Ba2TiPbO6 in Amm2, -4.5% uniaxial strain along [100], other dimensions held; PBEsol; calculated smallest valence-to-conduction band gap at the same k-point 1.964 eV
AuScSn2O6 in Pmm2, at p = 2.5 GPa; GW (G0W0 from PBE); calculated smallest valence-to-conduction band gap at the same k-point 2.268 eV
MnPS3 in C2/m, uniaxial ε_[010] = +2.25%, ε⊥ = 0; PBE0; calculated smallest valence-to-conduction band gap at the same k-point 3.788 eV [measured: unstrained MnPS3 (monoclinic, C2/m): band gap 3.0 eV]
BaSrPb2O6 in Cmmm; HSE06; calculated smallest valence-to-conduction band gap at the same k-point 0.660 eV
Al2B2N3As in Pmm2; optB88-vdW; calculated smallest valence-to-conduction band gap at the same k-point 1.310 eV
Mg3Se2S in Imm2; HSE06@PBE; calculated smallest valence-to-conduction band gap at the same k-point 3.574 eV
SrHF in F-43m; r²SCAN; calculated smallest valence-to-conduction band gap at the same k-point 5.110 eV
Al5PAs4 in I-4m2; PBE+D3(BJ); calculated smallest valence-to-conduction band gap at the same k-point 1.565 eV